Crystal & Space group & System & measured & Theory & Remark & Result \\
\hline
Sc2VRe3 & R-3m & - & - & DFT-r2SCAN & - & mean atomic volume 16.9 Å^3/atom \\
Mg6GeO8(100) & Fm-3m & - & - & DFT-r2SCAN & - & E_ads of intact NH3 with the calculation's own functional -1.60 eV \\
CaMnSi & P4/nmm & - & - & DFT-r2SCAN & - & calculated density 3.29 g/cc; energy relative to competing phases -70 meV/atom; atomisation energy per atom 3.86 eV per atom; DOS at the Fermi level 0.03 per eV per atom \\
ZnBe3Te4 & I-42m & - & - & r²SCAN+rVV10 & - & computed band gap 2.32 eV \\
Pr3NbO4I6 & P63/m & - & - & r²SCAN+rVV10 & 4f moments left out & net magnetic moment μ 0.00 μ_B/atom \\
Ca3Cu2Zn3 & Cmcm & - & - & DFT-r2SCAN & - & net magnetic moment μ 0.00 μ_B/atom \\
Cs2Hg3Se4 & Ibam & - & band gap = 2.6 eV & DFT-HSE06 & - & computed band gap 2.28 eV \\
YAlC(001) & Cmcm & - & - & r²SCAN+D4 & - & specific surface energy 1.39 J/m² \\
Nb6OsAl(100) & Pm-3 & - & - & DFT-r2SCAN & on the Nb2Al side of (100), with the saddle 0.69 eV below the gas & dissociative adsorption barrier of gas-phase H2O (r2SCAN) 0.00 eV \\
Y2NiBi4 & P-4m2 & - & - & r²SCAN+rVV10 & - & net magnetic moment μ 0.00 μ_B/atom \\
SrBiO3 & P21/c & (010) surface & - & DFT-r2SCAN & - & VBM depth below vacuum 5.20 eV \\
RuAl2(001) & I4/mmm & - & - & DFT-r2SCAN & - & electron work function 2.90 eV \\
Cu2Ga2TeS3 & C2 & - & - & DFT-r2SCAN & no self-trapped carrier was found & self-trapped hole (STH) binding energy 0.00 eV \\
ordered MgTe0.75S0.25 & Pmm2 & F in an interstitial position (F_{i}) & - & r²SCAN+rVV10 & may include the filling of a band & E_bind (single F interstitial) 3.59 eV \\
Cd2Sn2BiP3 & C2 & - & - & r²SCAN+rVV10 & - & mean atomic volume 27.7 Å^3/atom \\
ZnBeC8O8N12H20Cl4 & P-1 & - & - & HSE06+D3 & - & computed smallest direct gap 6.09 eV; calculated density 1.93 g/cc; energy relative to competing phases 44 meV/atom \\